First-principles data

At the hybrid DFT (HSE06) level, Y5InN6 (P2/m) shows a calculated band gap of 1.62 eV. At the HISS level, AuLa2LiO2Te2 (P-4m2, No. 115) (under biaxial strain of -0.75% in the (001) plane) shows a calculated band gap of 2.22 eV. According to DFT (r2SCAN), Al2InN3 (P3m1, No. 156) (at 4.5 GPa) has a calculated band gap of 1.65 eV. At the r2SCAN+rVV10 level, O4Pb2Sn (P1, No. 1) shows a calculated band gap of 2.33 eV. According to vdW-DF-cx, MoNb6Pt (Pm-3, No. 200) has a calculated band gap of 0.00 eV. At the DFT-PBEsol level, ClH2K3 (P-3m1, No. 164) shows a calculated band gap of 3.59 eV. According to TASK, ZrGeO4 (zirconium orthogermanate) (I4_1/a, No. 88) (under biaxial strain of -1.5% in the (001) plane) has a calculated band gap of 5.50 eV. According to RS-DDH, Ga3GdO6 (R3, No. 146) (-2.4% [0001] uniaxial strain) has a calculated band gap of 4.96 eV. According to TM, InAl4SbAs4 (Imm2) (+1% biaxial strain in the (001) plane) has a calculated band gap of 1.04 eV. According to LDA+U, LuGeTe3 (P-31m) has a calculated band gap of 0.44 eV. At the r2SCAN+D3(BJ) level, NbV5 (C2/m) shows a calculated band gap of 0.00 eV. At the mBJ level, AlN4Sc3 (Cmmm, No. 65) ((001) in-plane biaxial strain of -1.5%, no out-of-plane cell relaxation) shows a calculated band gap of 1.17 eV. According to evGW0@r2SCAN, CaO2Sr (P4/mmm, No. 123) has a calculated band gap of 5.99 eV. According to r2SCAN+D3(BJ), Cd2HgTe4Zn (I-4, No. 82) has a calculated band gap of 0.82 eV. At the r2SCAN-L level, Cd2CuTi6 (Fmmm, No. 69) (+0.75% [010] uniaxial strain) shows a calculated band gap of 0.00 eV. According to HISS, BeP4SiSnZn (I-4, No. 82) (lattice parameters set to BeCdSnSiP4 values) has a calculated band gap of 1.94 eV.